Computed values

formula & space group & case & functional & remark & result & experiment \\
\hline
L12 Fe3Ga & - & +1.5% uniaxial strain parallel to [111] & r2SCAN & - & electronic DOS in a window of about ±0.2 eV centered on the Fermi energy 0.416 states/eV per atom; mean Fermi speed 3.556 10⁵ m/s; spin polarization around the Fermi energy -37.71 %; largest local magnetic moment (spin contribution) 2.587 μB; elastic strain energy 2.158 meV per atom; uniaxial stress (tension positive) 4.323 GPa & unstrained Fe3Ga (Fm-3m): ordered moment = 1.5 μB (for Fe, 298 K, site A) \\
Pb2UP2O10 & C2/m & - & HSE06 & doubtful: it relaxed to a cell whose proportions differ from the given one's by over 8% & calculated lowest direct band-gap energy E_dir 4.695 eV; hole effective mass m_h* harmonically averaged over directions 2.787 m_0 & - \\
wolframite indium orthotantalate & P2/c & (001)-plane biaxial strain: +1% & HSE06 & - & calculated lowest direct band-gap energy E_dir 5.449 eV; elastic strain energy 1.830 meV per atom; average in-plane stress (tensile positive) 2.954 GPa & - \\
Mn3Sn & Pm-3n & - & LDA & not the ground state & net magnetic moment μ 0.65 μB per atom & - \\
AlFeMn2V2 & Cmcm & constrained to the Nb2Mn2FeAl lattice & PBEsol+DMFT & - & largest lasting magnetic moment of any d shell in the paramagnetic regime 1.249 μB; maximum equal-time d-shell moment 2.371 μB; quasiparticle mass enhancement 2.480 & - \\
CaIn2O6Si & Cc & (001)-plane biaxial strain: -2.4% & PET-OMAD-S (machine-learned potential) & - & V/N 12.6 A^3/atom & - \\
yttrium dodecaboride (YB12) & Fm-3m & - & r2SCAN+D3(BJ) & - & enthalpy of formation -0.28 eV per atom & - \\
AlIrTaTc & P4_2/mmc & - & optB88-vdW & - & electronic DOS in a window of about ±0.2 eV centered on the Fermi energy 0.144 states/eV per atom & - \\
Pt3SSe5 & P31m & - & rev-vdW-DF2 & - & V/N 20.2 A^3/atom & - \\
Au2Nb3 & I4/mmm & - & r2SCAN & - & compression modulus 186 GPa & - \\
N-diniobium pentoxide & - & (001)-plane biaxial strain: -3.6% & HSE06 & - & cell length a 27.62 Å; b 3.648 Å; unit-cell edge length c 17.69 Å; crystal density 4.781 g/cm^3; mean nearest-neighbour distance 1.827 Å; shortest bond length from O to its first coordination sphere 1.727 Å & unstrained Nb2O5 (phase not stated): density = 4.6 g/cm³ (given as specific gravity) \\
CoPd7 & Fm-3m & - & WC & doubtful: the cell isn't fully relaxed & V/N 14.2 A^3/atom & - \\
double perovskite La2NaO6Ta & - & (001)-plane biaxial strain: -1% & r2SCAN & - & elastic strain energy 1.950 meV per atom; average in-plane stress (tensile positive) -2.127 GPa & - \\
calcium manganese oxide (CaMnO3) & Cmcm & - & vdW-DF2 & - & net magnetic moment μ 0.60 μB per atom & - \\
CrFe2Ru & P4mm & - & LDA & not the ground state & electronic DOS in a window of about ±0.2 eV centered on the Fermi energy 1.255 states/eV per atom; mean Fermi speed 2.235 10⁵ m/s; spin polarization around the Fermi energy -0.66 %; largest local magnetic moment (spin contribution) 2.349 μB & - \\
Ag7Ni & C2/m & - & r2SCAN+rVV10 & - & calculated E_g 0.00 eV & - \\